Computed values

Task: estimate the DFT (PBEsol) result for Pd3In (space group Pm-3m) (-1% axial strain in the [001] direction).
Answer: average DOS within approximately ±0.2 eV of the Fermi level 0.826 states/eV per atom, average electron speed at the Fermi level 3.512 10⁵ m/s, total energy per atom referenced to zero strain 0.267 meV atom⁻¹ and σ (uniaxial, tension positive) -0.564 GPa

Q: What does WC give for Ca2AuPd (space group P4/mmm)?
A: The average DOS within approximately ±0.2 eV of the Fermi level is 0.447 states/eV per atom and the average electron speed at the Fermi level is 6.700 10⁵ m/s.

Q: What does r2SCAN meta-GGA give for ScPd2Cu (space group P4/mmm)?
A: The average DOS within approximately ±0.2 eV of the Fermi level is 0.330 states/eV per atom, the average electron speed at the Fermi level is 2.865 10⁵ m/s, the isotropically averaged Drude plasma energy is 2.697 eV, the ωp (basal plane) is 2.695 eV, the c-axis Drude plasma frequency is 2.702 eV and the product of resistivity and electron mean free path, averaged over directions is 41.44 10⁻¹⁶ Ω m².

Q: What does DFT (PBEsol) give for SrPdIn (space group C2/m)?
A: The average DOS within approximately ±0.2 eV of the Fermi level is 0.588 states/eV per atom, the GH is 17.72 GPa, the Hill-averaged Young's modulus is 47.76 GPa, the isotropically averaged Drude plasma energy is 4.139 eV, the product of resistivity and electron mean free path, averaged over directions is 16.52 10⁻¹⁶ Ω m² and the Poisson's ratio (Voigt–Reuss–Hill average) is 0.347.

Task: estimate the SCAN+rVV10 result for Ta3In (space group P4/mmm).
Answer: average DOS within approximately ±0.2 eV of the Fermi level 0.519 states/eV per atom and average electron speed at the Fermi level 3.918 10⁵ m/s

Task: estimate the optB88-vdW result for TiSn2Se6 (space group C2/m) (ε_biax = -3% in the (001) plane).
Answer: average DOS within approximately ±0.2 eV of the Fermi level 0.345 states/eV per atom, total energy per atom referenced to zero strain 11.13 meV atom⁻¹ and average in-plane stress (tensile positive) -2.348 GPa

Task: estimate the SCAN result for Mo2CuAl (space group I4/mmm) (keeping the V2CuAl lattice).
Answer: average DOS within approximately ±0.2 eV of the Fermi level 0.445 states/eV per atom and average electron speed at the Fermi level 6.256 10⁵ m/s

Task: estimate the N12 result for VGeSb (space group I4mm).
Answer: average DOS within approximately ±0.2 eV of the Fermi level 0.548 states/eV per atom, average electron speed at the Fermi level 3.192 10⁵ m/s, GH 88.77 GPa, Hill-averaged Young's modulus 216.6 GPa, elastic stiffness c11 240.8 GPa and elastic stiffness c12 85.33 GPa